Computed values

AuSn (Fm3̄m)
functional: DFT-r2SCAN
states at Fermi level with spin-orbit coupling: 0.44 per eV per atom

Ta₂Nb₅Pt (I4/mmm)
functional: DFT-r2SCAN
states at Fermi level with spin-orbit coupling: 0.68 per eV per atom
cohesive energy with spin-orbit coupling: 6.72 eV/atom

Sc₂HfFe (Cmcm)
functional: DFT-r2SCAN
states at Fermi level with spin-orbit coupling: 0.87 per eV per atom
cohesive energy with spin-orbit coupling: 4.63 eV/atom

Y₂PtCu₃Al₄ (P4̄m2)
functional: DFT-r2SCAN
states at Fermi level with spin-orbit coupling: 0.43 per eV per atom
cohesive energy with spin-orbit coupling: 4.57 eV/atom

ZrPdPt4 (C2/m)
functional: DFT-r2SCAN
states at Fermi level with spin-orbit coupling: 0.57 per eV per atom

AuBiAs (P3m1)
functional: DFT-r2SCAN
states at Fermi level with spin-orbit coupling: 0.47 per eV per atom

NiCuBi (P4/nmm)
functional: DFT-r2SCAN
states at Fermi level with spin-orbit coupling: 0.62 per eV per atom

ZrPd7Sb2 (I4/mmm)
functional: DFT-r2SCAN
states at Fermi level with spin-orbit coupling: 0.31 per eV per atom

Ca₃Pd₈Bi (R3m)
functional: DFT-r2SCAN
states at Fermi level with spin-orbit coupling: 0.63 per eV per atom

K₂TlS₂ (Cmc2₁)
functional: r2SCAN+rVV10
states at Fermi level with spin-orbit coupling: 0.13 per eV per atom

Sc₄PdPt₂ (R3̄m)
functional: DFT-r2SCAN
states at Fermi level with spin-orbit coupling: 0.49 per eV per atom

Mg₂GaSn₃ (P4/mmm)
functional: DFT-r2SCAN
states at Fermi level with spin-orbit coupling: 0.44 per eV per atom

LaAm₅N₆ (C2/m)
functional: DFT-r2SCAN
states at Fermi level with spin-orbit coupling: 1.07 per eV per atom

Ba₆IrSb₂ (P2₁/c)
functional: r2SCAN+rVV10
states at Fermi level with spin-orbit coupling: 0.25 per eV per atom

uranium monobismuthide (R3̄m)
functional: r2SCAN+rVV10
states at Fermi level with spin-orbit coupling: 0.24 per eV per atom

Cs2PIBr6 (Fm-3m)
functional: r2SCAN+rVV10
states at Fermi level with spin-orbit coupling: 0.05 per eV per atom

MnRhPtCu (F4̄3m)
functional: DFT-r2SCAN
states at Fermi level with spin-orbit coupling: 0.89 per eV per atom
cohesive energy with spin-orbit coupling: 4.68 eV/atom

HfNb5Mo4 (P4/mmm)
functional: DFT-r2SCAN
states at Fermi level with spin-orbit coupling: 0.93 per eV per atom

Hf3MnIr2 (P4/mmm)
functional: DFT-r2SCAN
states at Fermi level with spin-orbit coupling: 0.41 per eV per atom
cohesive energy with spin-orbit coupling: 6.40 eV/atom

BaAg₂TeSe₄ (I222)
functional: r2SCAN+rVV10
states at Fermi level with spin-orbit coupling: 0.03 per eV per atom

WMn2Pd9 (P4/mmm)
functional: DFT-r2SCAN
states at Fermi level with spin-orbit coupling: 0.44 per eV per atom

Ba₂Pd₆ZnBi (C2/m)
functional: DFT-r2SCAN
states at Fermi level with spin-orbit coupling: 0.43 per eV per atom

Cs₂TlF₄ (I4/mmm)
functional: DFT-r2SCAN
states at Fermi level with spin-orbit coupling: 0.16 per eV per atom

La2Sc2BiSb (I4mm)
functional: r2SCAN+rVV10
states at Fermi level with spin-orbit coupling: 0.65 per eV per atom